DFT results

Ga2O3 (bulk) (C2/m), etch reaction 1/2 Ga2O3(s) + 3 HCl(g) + 2 PMe3(g) → GaCl3(PMe3)2(g) + 1.5 H2O(g)
functional: ωB97M-V//r2SCAN+rVV10
remark: only r2SCAN+rVV10 has a lab check's verdict
overall reaction energy per atom removed: -2.18 eV